Computed values

MnNb₂Si₂ (100) surface (space group #127), slab thickness = 9.5 Å
functional: r²SCAN
remark: not the ground state
surface energy γ: 2.68 J m⁻²

InPtF₆ (space group #2), neutral In vacancy, supercell size: 32 atoms, reference: pure elements
functional: PBEsol
formation energy: 3.62 eV